According to DFT-r2SCAN, a Ga atom (bonded to 4 O; 3.36 Å from the defect) at interstitial H (charge -1; as a hydroxyl; nearest metals Zn at 2.3 Å, Zn at 2.4 Å, Ga at 3.0 Å, In at 3.0 Å and Zn at 3.0 Å) in a-InGaZnO₄ at a low density of 5.53 g/cm³ (remark: not checked against measurements; a learned potential made the glass; metals trap two of the electrons, and in HSE06 such forms are almost never as stable as charge +1; includes a lasting rearrangement of the glass; without the cell's charged background, about 0.2 eV higher per unit of positive charge; with the core hole its sign may differ) has an initial-state ΔBE(Ga 1s) vs. the Ga mean in the defect-free film of 0.13 eV and a Ga 1s BE shift (initial state only, same atom, defective minus pristine) of -0.21 eV.
According to transition-state theory on r2SCAN+rVV10, the reaction O-H* + MoCl5 → O-MoCl4* + HCl at a full inhibitor layer of pinacolborane (bound by HBpin + H* → BC6H12O2* + H2; 2.8 per nm²), less one molecule per cell, on OH-terminated amorphous SiO₂ (4.1 OH nm⁻²) (1.45 nm² cell, gas at 10 Pa) (remark: not checked against measurements; one patch of a glass that a learned potential made; the slab has a lower form; with estimated vibrations) has a log10(k_des/s⁻¹) of the gaseous product at 400 °C of 12.0 and a lg of the reactive collision probability at the surface at 400 °C of -6.8.
At the DFT-PBEsol level, gamma-CuTi (remark: not checked against measurements) shows a specific Sharvin conductance, (001) plane of 0.573 ×10¹⁵ S/m², a specific Sharvin conductance, (100) plane of 0.766 ×10¹⁵ S/m², a specific Sharvin conductance, (110) plane of 0.733 ×10¹⁵ S/m², a specific Sharvin conductance, (101) plane of 0.741 ×10¹⁵ S/m², a specific Sharvin conductance, (111) plane of 0.728 ×10¹⁵ S/m² and a ballistic conductance per area, mean over all planes of 0.709 ×10¹⁵ S/m².
According to ωB97M-V/SMD//B3LYP-D4, the first intermediate in the aqueous cleavage of the Ge-Si bond of Ge(SiH3)(OH)2-SiH3 (a cluster model of SiGe) by OH⁻ (3 further explicit waters, etchant at 1 mol/L, associative path; at this point: adduct) has a Wiberg index of the scissile Ge–Si bond to the leaving group of 0.93, a net atomic charge of the germanium centre from intrinsic atomic orbitals of 0.87 e and an IAO partial charge of the leaving silicon atom of 0.39 e.
According to ωB97M-V/SMD//B3LYP-D4 with no outer waters, [AlCl(H₂O)₅]2+ in water (octahedral, singlet) has an energy of the highest occupied molecular orbital of -10.682 eV, an energy of the lowest unoccupied molecular orbital (which may be diffuse) of 0.241 eV, a continuum solvation energy of -989.3 kJ/mol and an electric dipole moment with respect to the center of mass of 12.02 D.
According to scalar-relativistic r2SCAN, a free pair of neutral lithium and neon atoms (lowest electronic state found) has an E_HOMO at R = 0.6 Å of -2.75 eV, an E_HOMO at R = 0.7 Å of -2.86 eV, an E_HOMO at R = 0.8 Å of -2.92 eV, an E_HOMO at R = 0.9 Å of -2.93 eV, an E_HOMO at R = 1 Å of -2.92 eV and an E_HOMO at R = 1.1 Å of -2.91 eV.
At the RPBE//rev-vdW-DF2 level, CCHC adsorbed on CO-precovered Ru(0001) with 3.9 CO per nm² (1.02 nm² cell) (remark: the same calculation in rev-vdW-DF2 missed its lab check on clean surfaces) shows a ΔE_f [CH₄(g)/H₂(g) reference] of 4.64 eV and an E_ads − E_ads(clean surface), positive if weaker of 0.34 eV.
At the r2SCAN-D4/SMD//B3LYP-D4 level, the aqueous cleavage of the Ge-O bond of Ge(OH)2F-OSiH3 (a cluster model of SiGe's oxide) by H2O2 (keeping its O-O bond) (3 further explicit waters, etchant at 1 mol/L, associative path) (remark: this method missed its lab check) shows a Gibbs free energy barrier at 25 °C (largest rise from the reactants or any preceding minimum) of 43.8 kJ/mol and a log10(k_Eyring/s⁻¹) per bond at 25 °C with 1 mol/L etchant of 5.1.
According to DFT-r2SCAN, an O atom (bonded to 2 In and 2 Zn; to 3 In and 2 Zn without the defect; 2.78 Å from the defect) at an O vacancy (charge +2; the missing O was bonded to 1 In and 3 Zn; nearest metals Zn at 2.0 Å, Zn at 2.3 Å, In at 2.6 Å, Zn at 2.7 Å and Zn at 3.3 Å) in non-crystalline In-Zn oxide of metal composition In:Zn = 1:3 (remark: not checked against measurements; a learned potential made the glass; without the cell's charged background, about 0.2 eV higher per unit of positive charge; with the core hole its sign may differ) has an initial-state ΔBE(O 1s) vs. the O mean in the defect-free film of 0.12 eV and an O 1s BE shift (initial state only, same atom, defective minus pristine) of -0.03 eV.
According to DFT-HSE06, C substituting for O together with added H near the amorphous SiO₂/amorphous InGaZnO₄ interface (structural model 2) (1.7 Å into the amorphous SiO2 from interface 1) (remark: one site in one model; the passivant doesn't stay bonded at the defect; includes a wider rearrangement of the stack; this method missed its lab check) has an ε(+3/+1) − E_VBM, a-InGaZnO₄ of 1.30 eV.
At the DD-PBE0 on HSE06 geometries level, an oxygen–indium divacancy in bixbyite indium oxide in Ia-3 (charge 0, spin 1/2, on the In site with 6 O at a mean 2.19 Å, about C1 symmetry, nucleus: In with 6 O at 2.13 to 2.25 Å, 2.25 Å from the atom with the most spin) (remark: this charge is never the stable one) shows a Voronoi spin population of the atom of -0.006 electrons.
At the LAK + Landauer transport level, fcc Ir(111) leads across roughly 10 Å of liquid-quenched W₂C (the lowest in energy of 3 small samples, listed from the bottom up, close-packed rows parallel, the two leads aligned) (remark: the same calculation in r2SCAN missed its lab check on sharp joins of pure metals; a learned potential made the glass) shows a specific resistance of 3.05 fΩ m², a ⟨R⟩, average electron reflection probability of 85.0 % and a specific Landauer conductance (per unit area) of 0.2791 ×10¹⁵ S/m².
According to PBEsol (partly with r2SCAN force constants) + T-matrix and Boltzmann transport, In-site Be in zinc blende indium phosphide (charge -1, no free-carrier scattering) (remark: the same calculation in r2SCAN missed its lab check on dopants that give free carriers; the defect's scattering is probably a little low) has a κ_ph (T = 300 K, n_def = 1 × 10¹⁷ cm⁻³) of 51.0 W/m-K, a lattice thermal conductivity at 300 K for a defect concentration of 1 × 10¹⁸ cm⁻³ of 50.3 W/m-K, a κ_L at 300 K with 1 × 10¹⁹ defects/cm³ of 44.3 W/m-K, a lattice thermal conductivity (LTC) with 1 × 10^20 defects/cm^3 at T = 300 K of 25.5 W/m-K and a κ_lat(300 K) at a defect concentration of 1×10²¹ cm⁻³ of 10.3 W/m-K.
At the rev-vdW-DF2//r2SCAN+rVV10 level, the reaction MoO2Cl2 → MoO2Cl* + Cl* at a full inhibitor layer of (diethylamino)trimethylsilane (bound by SiMe3(NEt2) → C4H10N* + SiC3H9*; 1.3 per nm²) on clean Mo(110) surface (1.54 nm² cell) (remark: not checked against measurements; the inhibitors move aside, over an unknown barrier) shows a ΔE_rxn (separated reactants → adsorbed products) of -3.91 eV.
According to harmonic transition-state theory on optB88-vdW//rev-vdW-DF2, the elementary step RhCl* + H* ⟶ Rh* + HCl* on Al/Rh-terminated RhAl(110) (remark: the same calculation in rev-vdW-DF2 missed its lab check on barriers) has a common logarithm of the rate constant of the forward reaction in s⁻¹ per site, at 200 °C and unit coverages of -1.9, a common logarithm of the rate constant of the forward reaction in s⁻¹ per site, at 300 °C and unit coverages of 0.9, a common logarithm of the rate constant of the forward reaction in s⁻¹ per site, at 400 °C and unit coverages of 2.9 and a log10 of the reverse rate constant in s⁻¹ at 300 °C, per site at unit coverages of 11.4.
At the CCSD(T)//ωB97X-D3(BJ) level, the gas-phase dissociative electron attachment e⁻ + AlEt3 → AlEt2⁻ + C2H5 (remark: not checked against measurements) shows a thermochemical threshold E_th(0 K) of 2.21 eV.
At the rev-vdW-DF2 level, CH3NCH adsorbed on Al/Co-terminated CoAl(110) (remark: this method missed its lab check) shows a ΔE_f (vs. CH₄(g), NH₃(g), H₂(g)) of 1.29 eV.
According to a collision-limit estimate on PBE0-D3(BJ) with Lindemann falloff, the gas-phase reaction ZrCl4 → ZrCl3 + Cl (remark: not checked against measurements) has a log k upper limit (base 10, k in s⁻¹) at 300 °C and 100 Pa N₂ of -26.1.
At the r2SCAN-D4//PBE0-D3(BJ) level, the gas-phase reaction AlH2Cl → AlHCl + H (remark: not checked against measurements) shows a bond-breaking enthalpy at 298 K of 333.7 kJ/mol.
At the rev-vdW-DF2//r2SCAN+rVV10 level, the ligand transfer F* + HCl → Cl* + HF, which hands Cl to a top Al atom (originally bonded to 2 O and 2 F) on surface-fluorinated α-Al₂O₃(0001), 10.2 F nm⁻² (1.37 nm² cell) (remark: r2SCAN+rVV10 missed its lab check on barriers; no saddle was found; the starting site has a lower form) shows an activation energy E_a, referenced to the adsorbed state of 0.54 eV and an effective barrier including desorption, defined as the largest rise from any state to a later state of 0.54 eV.
At the optB88-vdW//rev-vdW-DF2 level, adsorbed CH₃CH₂CH₃ on Al-terminated θ-CuAl₂(001) (remark: the same calculation in rev-vdW-DF2 missed its lab check on binding energies) shows an adsorption free energy in the harmonic approximation at 200 °C and 10 Pa of 0.72 eV, an adsorption free energy in the harmonic approximation at 300 °C and 10 Pa of 0.93 eV and an adsorption free energy in the harmonic approximation at 400 °C and 10 Pa of 1.13 eV.
At the r2SCAN+rVV10 level, initially clean Al(110) after adsorption of 17.8 Br atoms per nm² (0.90 nm² cell) (remark: a rebuilt layer, which a real surface needn't reach; from a provisional projection) shows a mean ICOHP per Br–Al bond for added Br coordinated to 2 Al and lying more than 0.6 Å below at least one of them of -3.88 eV and an avg. Br-Al ICOBI bond order (added Br bonded to 2 Al, ≥1 of them over 0.6 Å above it) of 0.52.
At the r2SCAN+rVV10 level, As on S's site in free-standing monolayer 2H-WS2 (remark: a lower bound, as the guest's own compounds aren't counted; not checked against measurements) shows an E_f(q = 0), W-rich, μ_As = μ(solid As) of 1.10 eV and an E_f(q = 0), S-rich, μ_As = μ(solid As) of 2.37 eV.
At the DFT-PBEsol level, the polar Pca2₁ phase of HfO₂ with 3.12 cat.% Co and compensating vacancies on 1.56% of O sites (stress-free, one quasi-random Hf31CoO63 cell, uniform polarization reversal with the polar and spacer layers swapping roles) (remark: not checked against measurements) shows a ΔE between final and initial polarization states, E_final − E_initial, with dopants kept on their original sites of 19.7 meV per formula unit and a spontaneous polarization P_s (half the switched charge along c) of 51.4 μC/cm².
At the rev-vdW-DF2 level, SiN(C(CH3)(NCH3))(CH3) adsorbed on Si-terminated IrSi(011) (axes b < a < c) (remark: this method missed its lab check) shows a ΔE_f [CH₄(g)/NH₃(g)/SiH₄(g)/H₂(g) reference] of 1.40 eV.
At the r2SCAN with spin–orbit coupling level, Ni₂CaGe₂ in I4/mmm (r2SCAN structure) shows a mean Fermi velocity v_F of 5.66 ×10⁵ m/s.
At the ωB97M-V/C-PCM//B3LYP-D4 with no outer waters level, the complex formation step LaF₃(H₂O)₅ + F⁻ ⇄ LaF₄(H₂O)₃⁻ + 2 H₂O in aqueous medium (remark: the same calculation in ωB97M-V/SMD missed its lab check) shows a binding constant expressed as log10 K at 25 °C of 11.9.
At the rev-vdW-DF2 level, an ordered monolayer of the thiol C11H24OS (R-SH → RS* + ½ H2, R = 11-hydroxyundecyl) on bare Co(0001) (4.76 molecules per nm², 1 per cell) (remark: this kind of calculation missed its lab check) shows a z_max(molecules) − z_max(uncoated surface), excluding H atoms of 13.8 angstrom.
According to DFT (LDA), wurtzite ZnO containing 50 at.% magnesium relative to total cations ((0001) film at -3% biaxial strain, one quasi-random Zn24Mg24O48 cell) (remark: not checked against measurements) has a thickness-mode electromechanical coupling coefficient kt² of 6.7 %.
At the DFT-HSE06 level, hydrogen interstitial (H_i) in a-In-Ga-Zn-O with In:Ga:Zn = 2:1:1 (171-atom sample no. 3) (remark: a learned potential made the glass; the activation energy is too high, to judge by measurements) shows a macroscopic migration barrier, highest saddle on the easiest long-range path minus deepest-site energy, q = +1 of 1.53 eV.
According to PBEsol on rescaled r2SCAN geometries, a free-standing 0.48 nm thick (0001) film of MoP in P-6m2 (3 atomic layers, both faces P-terminated, 300 K, current along [11-20]) (remark: not checked against measurements; a lower magnetic state may have been missed) has a conductance per unit width in the ballistic limit (Fermi energy shifted by -0.2 eV) of 8.40 G₀/nm, a conductance per unit width in the ballistic limit (Fermi energy shifted by -0.1 eV) of 7.96 G₀/nm, a conductance per unit width in the ballistic limit (Fermi energy shifted by +0.1 eV) of 8.22 G₀/nm and a conductance per unit width in the ballistic limit (Fermi energy shifted by +0.2 eV) of 8.22 G₀/nm.
According to PBE0-D3(BJ), the gas-phase reaction ZrCp2Cl2 + H2O → ZrCpCl2(OH) + CpH has an absolute value of the TS imaginary frequency of 1106 cm^-1, a d_TS(O-H), breaking bond of 1.302 angstrom, a d_TS(Zr-C), breaking bond of 3.728 angstrom, a length of the incipient C-H bond at the first-order saddle point of 1.342 angstrom and a length of the incipient Zr-O bond at the first-order saddle point of 2.077 angstrom.